DFT results

Q: What does HSE06-D3(BJ)//r2SCAN+rVV10 give for the ligand transfer F* + Ga(CH3)3 → CH3* + GaF(CH3)2, which hands CH3 to a top Si atom (originally bonded to 3 O and 1 F) on a-SiO2 surface, F surface density 4.1 nm⁻² (simulation cell with a 1.45 nm² cross-section parallel to the surface) (remark: r2SCAN+rVV10 missed its lab check on barriers; one patch of a glass that a learned potential made; the surface is metastable, as it has a lower form)?
A: The activation barrier (from the adsorbed state) is 1.44 eV, the transition-state energy (relative to the separated reactants) is 0.79 eV, the reverse barrier (from the adsorbed products) is 1.31 eV and the overall barrier (largest rise from any state to a later one, desorption included) is 1.44 eV.

Task: estimate the LAK on r2SCAN geometries result for α-Ga2O3 (R-3c) with Mo on 1.56% of the Ga sites (6.5×10²⁰ cm⁻³) (periodic array of neutral dopants, at the undoped r2SCAN lattice, no spin-orbit coupling) (remark: not checked against measurements).
Answer: calculated mean energy of the majority-spin Mo d level in the gap (above the valence band edge) 2.67 eV, calculated bottom of the majority-spin Mo d level in the gap (above the valence band edge) 2.63 eV, calculated top of the majority-spin Mo d level in the gap (above the valence band edge) 2.75 eV, filling of the majority-spin Mo d level in the gap 100 % and share on Mo of the majority-spin Mo d level in the gap 79 %

Q: What does PBEsol on r2SCAN geometries give for an Ir atom occupying a Si lattice site (IrSi) in TiSi (space group Pnma, No. 62) (rich limits from the elemental reference phases or the onset of spontaneous vacancy formation, neglecting secondary compound phases) (remark: not checked against measurements)?
A: The solution energy (Ti-rich, Ir from bulk Ir) is -0.65 eV and the solution energy (Si-rich, Ir from bulk Ir) is 1.06 eV.

Q: What does PBE0-D3(BJ)//ωB97X-D3(BJ) give for the gas-phase dissociation Co(C2Me2)(CO)2(NO) → Co(C2Me2)(CO)(NO) + CO (C2Me2: 2-butyne) (remark: not checked against measurements)?
A: The bond dissociation energy at 0 K is 0.67 eV.

Q: What does PBE0-D3(BJ)/SMD//B3LYP-D4 give for the aqueous cleavage of the Si-F bond of Si(SiH3)3-F (a cluster model of silicon after a halogen's etch) by water (helped by HF) (3 further explicit waters, etchant at 1 mol/L, associative path) (remark: this method missed its lab check)?
A: The Gibbs energy of the product complex relative to the separated reactants (25 °C) is 28.5 kJ/mol.

Q: What does optB88-vdW//rev-vdW-DF2 give for the surface reaction SiHCl3_ad → SiHCl2_ad + Cl_ad on Si-terminated TaSi2(10-12) in the presence of 15.7 coadsorbed F per nm² (1.53 nm² of surface per periodic cell) (remark: the same calculation in rev-vdW-DF2 missed its lab check on clean surfaces' barriers; the layer has a lower arrangement that the search missed; the surface itself rearranges; counts from the reactant's rearranged layer; the top may be too high, as its layer is in a higher form than the reactant's; the search may have missed a lower arrangement of the layer; may include a further rebuilding of the surface; further bonds break past the saddle)?
A: The energy of the transition state relative to the gas-phase reactant is 2.06 eV.

Task: estimate the RPBE ΔSCF on r2SCAN+rVV10 geometries result for a C atom (in C12H10Co2O6; bonded to O and Co; one of 4 alike) of reacted dicobalt hexacarbonyl tert-butylacetylene (rearranged) on pristine Al(111) (θ = 0.91 nm⁻²) (remark: its lab check passed, but had no case like this; other products may be lower).
Answer: core-level C 1s binding energy (from the Fermi level, calibrated to one measured line) 286.31 eV

Task: estimate the LAK on r2SCAN geometries result for GaAlAs2 (P-4m2) with Se on 3.12% of the As sites (6.8×10²⁰ cm⁻³) (ordered alloy, periodic array of neutral dopants, at the undoped r2SCAN lattice, no spin-orbit coupling) (remark: not checked against measurements).
Answer: shift on doping of the lowest level into which the conduction band edge splits -0.142 eV, spectral weight of the lowest level into which the conduction band edge splits 40 %, shift on doping of the second-lowest level into which the conduction band edge splits -0.041 eV, spectral weight of the second-lowest level into which the conduction band edge splits 49 %, shift on doping of the third-lowest level into which the conduction band edge splits 0.087 eV and spectral weight of the third-lowest level into which the conduction band edge splits 7 %

Task: estimate the DFT (r2SCAN) result for a defect pair of a C atom occupying an O lattice site and a N atom occupying an O lattice site (CO–NO) in o-HfO2 (space group Pca2_1, No. 29) (most stable geometry for each charge state) (remark: not checked against measurements).
Answer: lowest principal value of the elastic dipole (positive if it expands the crystal) (charge +1, Fermi level at the valence band top) -7.5 eV, middle principal value of the elastic dipole (positive if it expands the crystal) (charge +1, Fermi level at the valence band top) 8.8 eV and highest principal value of the elastic dipole (positive if it expands the crystal) (charge +1, Fermi level at the valence band top) 19.4 eV

Task: estimate the DD-PBE0 on HSE06 geometries result for a defect pair of a Si atom occupying an Y lattice site and a missing O atom (SiY–VO) in bixbyite Y2O3 (charge 0, spin 1/2, on the Y site with 6 O at a mean 2.28 Å, about C1 symmetry, nucleus: Si with 2 O at 1.68 to 1.69 Å, part of the defect and with the most spin) (remark: this charge is never the stable one; the isotropic part lacks core polarization).
Answer: isotropic ²⁹Si hyperfine coupling a 30.5 MHz and axial ²⁹Si hyperfine coupling b (A∥ = a + 2b) -47.5 MHz

Task: estimate the RPBE//rev-vdW-DF2 result for HCOOH* dissociation to COOH* and H* on the Rh(211) surface at a Cp precoverage of 1.7 nm⁻² (1.78 nm² of surface per periodic cell) (remark: the barrier may be too high, as the path starts above the reactants' lowest state; the layer rearranges into a higher form than its reference, and a lower one may exist; the search may have missed a lower arrangement of the layer; any barrier to entering the layer is left out; the saddle is mainly another motion than the bond's breaking).
Answer: energy of the transition state relative to the gas-phase reactant 0.56 eV

Task: estimate the DFT (r2SCAN) result for a Ga atom (bonded to 4 O; to 5 O without the defect; 2.43 Å from the defect) at interstitial H (charge -1; as a hydroxyl; nearest metals Ga at 2.4 Å, In at 2.5 Å, In at 2.6 Å, In at 2.6 Å and In at 2.9 Å) in non-crystalline In-Ga oxide of metal composition In:Ga = 2:1 (remark: not checked against measurements; a learned potential made the glass; it may ionize in a larger cell; metals trap two of the electrons, and in HSE06 such forms are almost never as stable as charge +1; without the cell's charged background, about 0.2 eV higher per unit of positive charge; with the core hole its sign may differ).
Answer: initial-state Ga 1s binding-energy shift (relative to its element's mean in the defect-free film) 0.29 eV and initial-state Ga 1s binding-energy shift (relative to the same atom without the defect) -0.23 eV

Task: estimate the r2SCAN ΔSCF on r2SCAN+rVV10 geometries result for a C atom (in C5H8N2; bonded to H, C and N; one of 2 alike) of reacted 1,3-dimethylimidazol-2-ylidene (turned into C5H8N2O (with O from the slab, with no bond to the surface)) on bare, unpassivated (111) Cu2O (θ = 0.81 nm⁻²) (remark: its lab check passed, but had no case like this; another termination may be more stable; the surface is metastable, as it has a lower form; includes a rearrangement of the slab; other products may be lower; less sure, as electrons probably drifted into a level that the hole pulls down).
Answer: core-level C 1s binding energy (from the vacuum level of the adsorbate-free surface, calibrated to one measured line) 291.36 eV

Q: What does DFT (r2SCAN) give for an O atom (bonded to 3 Ga at 1.85 to 2.08 Å) in amorphous mixed oxide of indium, gallium and zinc in the atomic proportions 1:4:1 (non-defective cell, melt-quench realization 6) (remark: such values missed their lab check; a learned potential made the glass)?
A: The quadrupole coupling C_Q of ¹⁷O is 5.38 MHz and the field-gradient asymmetry η is 0.22.

Q: What does harmonic transition-state theory on rev-vdW-DF2 give for dissociation of adsorbed Si2Cl6 into 2 SiCl3* on Si-terminated NiSi2(111) precovered with 5.2 CH2CHCH2 nm⁻² (1.15 nm² of surface per periodic cell) (remark: this method missed its lab check on clean surfaces' barriers; the layer has a lower arrangement that the search missed; the barrier may be too high, as the path starts above the reactants' lowest state; the surface itself rearranges; the layer rearranges into a higher form than its reference, and a lower one may exist; the search may have missed a lower arrangement of the layer; the barrier may be too low, as DFT didn't follow the whole path; may be too fast, as any rise to the separated fragments isn't counted)?
A: The log10 of the reaction probability per collision from the gas (300 °C, if the layer doesn't block it) is -56.5.

Task: estimate the DD-r2SCAN result for a vacancy of Ca in CaF2 (space group Fm-3m) (net spin 1 μB at charge -1 and 0 μB at charge -2).
Answer: transition level above valence band (-1/-2) 3.91 eV and transition level below conduction band (-1/-2) 8.85 eV